DFT results

compound & symmetry & case & functional & remark & surface energy [J m⁻²] \\
\hline
Ta-W-Zn compound Ta$_{5}$W$_{4}$Zn & P4/mmm, #123 & (101) slab, 6.3 Å thick film & HISS & doubtful: it includes the strain energy of another functional's geometry & 3.75 \\
scandium zirconium nitride (ScZrN$_{2}$) & R$\bar{3}$m, #166 & (10$\bar{1}$0) slab, 9.2 Å thick film & r2SCAN & - & 3.02 \\
Pb$_{4}$Se$_{4}$SnTe(010) surface & Cm, #8 & 8.7 Å thick film & BEEF-vdW & doubtful: it includes the strain energy of another functional's geometry & 0.29 \\
In2Al2AsSb3 & P1 & (010) surface, 6.6 Å film & r2SCAN & - & 0.57 \\
Nb-Ru compound NbRu$_{5}$ & Cmmm, #65 & (100) slab, 7.6 Å thick film & optB86b-vdW & doubtful: it includes the strain energy of another functional's geometry & 3.32 \\
N$_{2}$OTaY(100) surface & Pnma, #62 & 8.5 Å thick film & PBEsol & - & 1.76 \\
yttrium palladium boride (Y$_{2}$Pd$_{6}$B) & R$\bar{3}$m, #166 & (0001) slab, 13.9 Å thick film & HSE12s & doubtful: it includes the strain energy of another functional's geometry & 1.31 \\
titanium indium nitride (Ti$_{2}$In$_{2}$N) & R$\bar{3}$m, #166 & (11$\bar{2}$0) slab, 7.8 Å thick film & r2SCAN & - & 1.35 \\